DFT-LDA predicts that CaMgO₄ (0 0 1) (space group P2₁/c) (7.7 Å film) has an electron affinity of 1.94 eV. revTPSS gives Al₂PAs (11-20) (space group R3m) (9.9 Å film) an electron affinity of 4.66 eV. hybrid DFT (HSE06) gives ScAlN₂ (10-10) (space group R-3m) (5.3 Å film) an electron affinity of 3.82 eV. DFT (PBEsol) predicts that Cd₃S₂Se (0 1 0) (space group Imm2) (6.3 Å film) has an electron affinity of 4.17 eV. DFT (PBEsol) gives an atomically thin sheet of Pb₂Ge₆S₃Se₅ an electron affinity of 3.93 eV. vdW-DF-cx predicts that Cs₂KRbS₆ (0 1 0) (space group Cm) (11.4 Å film) has an electron affinity of 2.62 eV. PBE0@PBE predicts that Pb₃SSe₂ (0 1 0) (space group Immm) (12.1 Å film) has an electron affinity of 2.84 eV. DFT (PBEsol) gives Sc₂AlN₃ (10-10) (space group P-3m1) (10.7 Å film) an electron affinity of 3.02 eV. PBE+D3(BJ) gives an atomically thin sheet of Be₂PI (space group R3m) (1 layer) (remark: doubtful) an electron affinity of 3.69 eV. r2SCAN+D3(BJ) gives an atomically thin sheet of 3R-GaSe (1 layer) an electron affinity of 3.58 eV. Experiment gives GaSe (phase not stated) an electron affinity of 3.35 eV. HSE06@PBE predicts that the (010) surface of CdAs (space group Pbca) (11.7 Å film) has an electron affinity of 3.94 eV. HSE06@PBE predicts that RbBr (1 1 0) (space group Pm-3m) (22.4 Å film) has an electron affinity of 1.05 eV.